{"formula": "BaAl2Si2", "sg": "No. 139", "case": "neutral vacancy on the aluminum sublattice (V_Al), supercell size: 25 atoms", "xc": "HSE", "average DOS within approximately ±0.4 eV of the Fermi level [states/eV per atom]": 0.302}
{"formula": "MgGa2Al2", "sg": "I4/mmm", "case": "neutral Mg-on-Al antisite, 45-atom cell", "xc": "v2-sregTM", "remark": "doubtful", "average DOS within approximately ±0.4 eV of the Fermi level [states/eV per atom]": 0.278}
{"formula": "Zr2TaC2", "sg": "C2/c", "case": "neutral C vacancy, 30-atom cell", "xc": "r²SCAN", "average DOS within approximately ±0.4 eV of the Fermi level [states/eV per atom]": 0.409}
{"formula": "NbMoSn2S8", "sg": "No. 25", "xc": "LAK", "average DOS within approximately ±0.4 eV of the Fermi level [states/eV per atom]": 0.329}